Computed values

With PBEsol on HSE06 geometries, we obtain for an iridium substitutional in Si (charge 0, spin 1/2, about C3v symmetry, nucleus: Si with 4 Si at 2.36 Å, 7.79 Å from the atom with the most spin, mean of 3 alike) a N↑ − N↓ in the atom's Voronoi cell of 0.008 electrons.
With PBEsol on HSE06 geometries, we obtain for Cr on Si's site in 4H-SiC in P63mc (4H polytype, charge 0, spin 1, on the quasi-cubic site of Si, about C3v symmetry, nucleus: Si with 4 C at 1.88 to 1.89 Å, 5.07 Å from the atom with the most spin) a N↑ − N↓ in the atom's Voronoi cell of 0.000 electrons.